Simulation summary

## TiMo2ZnC2 (space group P63/mmc), (10-10) surface
DFT (r2SCAN) results
surface energy: 2.13 J/m2

## Lu2CrSbO7 (space group C2/c, monoclinic)
r²SCAN+U results
density: 8.20 g/cm³
energy above competing phases: -16 meV/atom

## Al6TeO12 (space group P-1, triclinic)
hybrid DFT (HSE06) results
magnetic moment: 0.00 μB/atom

## Ac4Bi2O3 (space group P42/nnm, tetragonal)
r²SCAN+rVV10 results
volume: 27.6 Å³/atom

## Ni10Si2AsO16 (space group R-3m, rhombohedral), double counting: following, bands: r2scan, kelvin: 600, wavelength: 5000
r²SCAN+DMFT at 600 K with no U on the anions, paramagnetic, from the conductivity under 0.5 eV results
plasma energy of the conductivity under 0.5 eV by DMFT: 1.20 eV

## AlGe2Si2As (space group Pmn21, orthorhombic)
r²SCAN+rVV10 results
formation energy: -0.17 eV/atom

## BeSiTe2(0001) surface (space group R3m, rhombohedral)
r²SCAN+rVV10 results
surface energy: 0.24 J/m2

## ordered Hg0.4Zn0.6S (space group C2, monoclinic)
DD-RSH-CAM with spin-orbit coupling results
theoretical band gap: 2.37 eV

## Pa3Rh3Sb4 (space group R3m, rhombohedral)
DFT (r2SCAN) results
magnetic moment: 0.00 μB/atom

## NaSr6Mg23(110) surface (space group Fm-3m, cubic)
DFT (r2SCAN) results
surface energy: 0.65 J/m2

## NaSrCaGeN3(11-1) surface (space group C2/m, monoclinic)
DFT (r2SCAN) results
ionization potential: 2.57 eV

## thallium(I) triiodide (TlI3) (space group P-3c1, trigonal), (10-14) face
r²SCAN+rVV10 results
surface energy: 0.24 J/m2

## NaMgBr3 (space group Pnma, orthorhombic)
DFT (r2SCAN) results
density: 3.68 g/cm³
energy above competing phases: 40 meV/atom
cohesive energy: 3.07 eV/atom

## BONH2(110) surface (space group P212121, orthorhombic)
r²SCAN+rVV10 results
ionization potential: 5.31 eV

## SrPtSb (space group P-6m2, hexagonal)
r²SCAN+rVV10 results
formation energy: -1.06 eV/atom

## ZnNi4O6 (space group Cmcm, orthorhombic)
DFT (r2SCAN) results
largest atomic moment: 1.59 μB
magnetisation: 0.00 T
size of the spin polarisation at Fermi level: 0.00 %
lead of parallel spins over the best other order: -55 meV per magnetic atom

## Pd4Cu3H3 (space group I4mm, tetragonal)
r²SCAN+rVV10 results
volume: 10.0 Å³/atom

## ScO (space group P63/mmc)
DFT (r2SCAN) results
resistivity at 300 K: 49.8 μΩ cm

## BiSiTe3 (space group R-3, rhombohedral)
r²SCAN+rVV10 results
bulk modulus: 23 GPa

## lanthanum vanadate (LaVO4) (space group I41/amd, tetragonal), temperature: 300
Boltzmann equation in PET-MAD, on a structure that the potential relaxed and DFT didn't results
mean lattice thermal conductivity at 300 K by the Boltzmann equation in a learned potential: 7.26 W/(m K)
lattice thermal conductivity in its best direction at 300 K by the Boltzmann equation in a learned potential: 10.15 W/(m K)
lattice thermal conductivity in its worst direction at 300 K by the Boltzmann equation in a learned potential: 5.82 W/(m K)
ratio of the best direction's lattice thermal conductivity to the worst's at 300 K by the Boltzmann equation in a learned potential: 1.75
mean lattice thermal conductivity with one isotope of each element at 300 K by the Boltzmann equation in a learned potential: 7.27 W/(m K)
mean width of the phonons, as a share of their frequency, at 300 K by the Boltzmann equation in a learned potential: 2.10 %

## MnTa2NbS6 (space group P-1, triclinic)
DFT (r2SCAN) results
volume: 18.8 Å³/atom

## Al2Te5 (space group I4/m)
r²SCAN+rVV10 results
volume: 31.8 Å³/atom

## AgHg2AlTe4 (space group Pc, monoclinic), temperature: 300
r²SCAN+rVV10 results
lattice thermal conductivity in its best direction at 300 K by the Boltzmann equation in r2SCAN: 0.42 W/(m K)
mean lattice thermal conductivity with one isotope of each element at 300 K by the Boltzmann equation in r2SCAN: 0.38 W/(m K)
share of the heat-carrying phonons' scattering that is by four-phonon collisions at 300 K by the Boltzmann equation in r2SCAN: 34.5 %
free path beyond which half of the heat is carried at 300 K by the Boltzmann equation in r2SCAN: 17.2 nm
lattice thermal conductivity along a at 300 K by the Boltzmann equation in r2SCAN: 0.41 W/(m K)
lattice thermal conductivity along b at 300 K by the Boltzmann equation in r2SCAN: 0.32 W/(m K)

## Sc2TiC3 (space group P-3m1, trigonal), spin-orbit: if heavy
linear response in r²SCAN results
electron-phonon coupling λ: 0.52